beta-Sn [I41/amd] / GFN1-xTB (tight binding) (remark: without LO-TO splitting) / highest optical phonon frequency at Γ 210 cm^-1 [observed: highest zone-centre phonon 132.5 cm⁻¹ (β-Sn, Γ5 mode, neutron scattering)]
RuIrCuPt [P4mm] / SevenNet-l3i5 (machine-learned potential) (remark: without LO-TO splitting) / highest optical phonon frequency at Γ 213 cm^-1